BiNiO<sub>4</sub> (space group I4<sub>1</sub>md, No. 109)
functional: DFT-r2SCAN
density: 7.89 g/cm^3
formation energy ΔE<sub>cp</sub> relative to the most competing phases: 95 meV/atom
energy of cohesion: 3.95 eV per atom
D(E<sub>F</sub>): 0.01 per eV per atom

YSeF (space group P6<sub>3</sub>/mmc, No. 194)
functional: DFT-r2SCAN
density: 4.83 g/cm^3
formation energy ΔE<sub>cp</sub> relative to the most competing phases: 39 meV/atom
energy of cohesion: 5.68 eV per atom